PBEsol on rescaled r2SCAN geometries predicts that a substrate-free layer, 1.03 nm thick, parallel to the (110) plane of cubic AlPt (P2₁3) (18 atomic layers, Al termination top and bottom, bulk-truncated d_12 = 0.65 Å to the mixed Al/Pt layer, 300 K, I ∥ [001]) (remark: not checked against measurements) has a ballistic conductance per unit width for a Fermi level shift of -0.2 eV of 5.76 G₀/nm, a ballistic conductance per unit width for a Fermi level shift of -0.1 eV of 5.39 G₀/nm, a ballistic conductance per unit width for a Fermi level shift of +0.1 eV of 4.93 G₀/nm and a ballistic conductance per unit width for a Fermi level shift of +0.2 eV of 4.93 G₀/nm. r2SCAN+rVV10 predicts that the reaction Ru(tmm)(CO)3 → Ru(tmm)(CO)2* + CO (Ru(tmm)(CO)3 = tricarbonyl(trimethylenemethane)ruthenium) at a full inhibitor layer of acetylacetone (enol) (bound by Hacac + OH* → C5H7O2* + H2O; 3.3 per nm²) on amorphous HfO2 with 6.7 OH per nm² (1.19 nm² cell) (remark: not checked against measurements; from a constrained structure, not a true saddle; one patch of a glass that a learned potential made) has a ΔE‡ relative to the separated reactants of 3.61 eV, an E_TS − E_IS, with the adsorbed state as initial state (IS) of 4.15 eV and an E_TS(inhibited) − E_TS(uninhibited), each at its best site of 2.90 eV. RPBE gives interfacial O at coincident Rh(111)/Ti(0001) (one solute per 1.00 nm² of interface, lattice-matched at 16:13 surface cells with a 13.9° twist, mismatch strain of 1.6% and 1.6% taken up by Ti) (remark: the same calculation in r2SCAN missed its lab check; an idealized interface, with no sites tried inside the Ti; a lower structure may exist; the conductor would break within itself first) a solute-induced change in the work of separation per solute atom in the Rice-Wang model, solute on the Rh side after fracture (negative = embrittling) of 2.21 eV. r2SCAN+rVV10 on rescaled rev-vdW-DF2 geometries gives Ni in place of one Si atom 3.1 Å below the Ni-terminated δ-Ni2Si(100) surface (lattice constants ordered b < a < c) (remark: the same calculation in rev-vdW-DF2 missed its lab check on pure metals; the clean slab may be magnetic) a Ni-for-Si replacement energy (reference states: ferromagnetic solid for Ni, elemental solid for Si) of 2.28 eV. r2SCAN+rVV10 gives the reaction Cl* + H* → HCl(g) (recombinative desorption) at two neighbouring top atoms (C-Cl and C-H) on otherwise H-covered 4H-SiC(000-1) (0.98 nm² cell) (remark: this method missed its lab check on barriers; the saddle may be that of another motion) an energetic span of the reaction path, desorption included (largest rise from any state to a later one) of 3.46 eV. rev-vdW-DF2 predicts that CH₃CH₂CHC/Ru(10-11) has an adsorbate net charge from Bader charge analysis of -0.58 e, a work function change upon adsorption at one adsorbate per 0.93 nm² of -0.51 eV and a maximum harmonic vibrational wavenumber of the adsorbate of 3014 1/cm. r2SCAN+rVV10 gives the etch step (*N)2SiF2 + HF(g) + HF(g) → (*N)SiF3 + *NH + HF(g) (HF breaking the Si-N back bond, with a second HF as the proton's relay; once the site has reacted with 1 HF; the site also has a dative bond to *NH2) on β-Si₃N₄(0001) slab capped with 6.0 OH/nm² and 6.0 NH/nm² (A_cell = 1.50 nm²) (remark: one edge is a state of the slab's back; the surface is metastable, as it has a lower form) an E_HOMO − E_vac of the slab before reaction of -6.40 eV and a lowest unoccupied orbital energy of the initial slab on the absolute vacuum scale of -1.82 eV. HSE06-D3//r2SCAN+rVV10 predicts that RuO4 adsorbed on bare anatase TiO2(101) (coverage 0.86 per nm², intact) (remark: not checked against measurements) has an adsorption energy, defined as E(adsorbate/surface) − E(surface) − E(free adsorbate) of -0.81 eV.